Na$_{2}$HgPb [F$\bar{4}$3m], hole transport
functional: HSE06 with spin–orbit coupling
Seebeck coefficient α for a doping density of 1e+18/cm³ at 300 K: -23 μV K⁻¹
Seebeck coefficient α for a doping density of 1e+19/cm³ at 300 K: -23 μV K⁻¹
Seebeck coefficient α for a doping density of 1e+20/cm³ at 300 K: -21 μV K⁻¹
Seebeck coefficient α for a doping density of 1e+21/cm³ at 300 K: 13 μV K⁻¹

Sr$_{2}$La$_{2}$MgTi$_{3}$O$_{12}$ [P1]
functional: r²SCAN
high-frequency relative permittivity: 5.11
ionic dielectric constant ε$_{ion}$: 106
refractive index n: 2.26
birefringence: 0.032
below-bandgap Fresnel reflectance: 0.149
electronic polarisability: 33.3 Å³ per formula unit

half-Heusler ScPdSb [F-43m], at 300 K
functional: r²SCAN
phonon frequency below which 50% of the heat is carried: 65 cm⁻¹
phonon frequency below which 90% of the heat is carried: 117 cm⁻¹

NiTa$_{2}$O$_{6}$ [P4$_{2}$/mnm]
functional: PBEsol+U
remark: without LO-TO splitting
top zone-centre optical mode: 871 cm⁻¹